Computed values

crystal & system & method & remark & result \\
\hline
amorphous Ga-Zn oxide (Ga:Zn = 2:1) & Ga atom (neighbours O at 1.85, 1.93, 2.02 and 2.03 Å; H at 1.61 Å; nearest metal Ga at 2.72 Å; 1.61 Å from the defect) at an O vacancy holding one H (charge +1; as H on metal; the missing O was bonded to 3 Ga; nearest metals Ga at 1.9 Å, Ga at 2.4 Å, Ga at 2.6 Å, Ga at 3.0 Å and Zn at 3.3 Å) & HSE06 on r²SCAN geometries & such values missed their lab check; a learned potential made the glass; includes a lasting rearrangement of the glass; the sign means little, as η is near 1 & quadrupole coupling C_Q of ⁷¹Ga 14.4 MHz; field-gradient asymmetry η 0.96 \\
amorphous InGaZnO4 of low density (4.75 g/cm³) & Ga atom (bonded to 5 O; 3.08 Å from the defect) at an O vacancy holding one H (charge -1; as H on metal; the missing O was bonded to 2 In and 1 Zn; nearest metals In at 1.4 Å, In at 2.4 Å, Zn at 2.6 Å, Ga at 3.1 Å and In at 3.7 Å) & HSE06 on r²SCAN geometries & such values missed their lab check; a learned potential made the glass; metals trap two of the electrons, and in HSE06 such forms are almost never as stable as charge +1 & quadrupole coupling C_Q of ⁷¹Ga -17.7 MHz \\
a-Ga2O3 & Ga atom (bonded to 4 O; 3.39 Å from the defect) at interstitial H (charge +1; as a hydroxyl; nearest metals Ga at 2.4 Å, Ga at 2.5 Å, Ga at 3.0 Å, Ga at 3.3 Å and Ga at 3.4 Å) & r2SCAN & such values missed their lab check; a learned potential made the glass & quadrupole coupling C_Q of ⁷¹Ga 21.1 MHz; field-gradient asymmetry η 0.81 \\
amorphous 1:3:2 indium-gallium-zinc oxide & Ga atom (bonded to 5 O; 3.51 Å from the defect) at interstitial H (charge -1; as H on metal; nearest metals In at 1.8 Å, Ga at 2.7 Å, Ga at 2.7 Å, Zn at 2.8 Å and Zn at 2.9 Å) & LAK on r²SCAN geometries & such values missed their lab check; a learned potential made the glass; usually not the lowest form at this charge & quadrupole coupling C_Q of ⁷¹Ga -15.6 MHz \\